First-principles data

At the PBEsol+DMFT level, Al3 Nb1 Ru4 (Cmmm) shows a highest long-lived on-site d-electron moment in the paramagnetic (PM) phase of 0.040 μ_B, a maximum short-time (τ = 0) d-shell moment of 1.665 μ_B and a quasiparticle mass enhancement factor m*/mb of 1.128.